Within r2SCAN meta-GGA, the F–As complex (F_i–As_Si) in 4H-SiC (charge-state-specific ground-state geometry) (remark: the pair may not be bound; not checked against measurements) is found to have a lowest principal value of the elastic dipole (positive if it expands the crystal) (charge +2, Fermi level at the valence band top) of 11.9 eV, a middle principal value of the elastic dipole (positive if it expands the crystal) (charge +2, Fermi level at the valence band top) of 12.3 eV and a highest principal value of the elastic dipole (positive if it expands the crystal) (charge +2, Fermi level at the valence band top) of 28.6 eV.

The F–F complex (F_i–F_O) in monoclinic HfO2 in P21/c, no. 14 (charge-state-specific ground-state geometry) was studied in DD-r2SCAN (remark: the supercell may bias an open shell's anisotropy; not checked against measurements), where its lowest principal value of the elastic dipole (positive if it expands the crystal) (charge -1, Fermi level at the valence band top) equals 0.8 eV, its middle principal value of the elastic dipole (positive if it expands the crystal) (charge -1, Fermi level at the valence band top) equals 4.1 eV and its highest principal value of the elastic dipole (positive if it expands the crystal) (charge -1, Fermi level at the valence band top) equals 9.0 eV.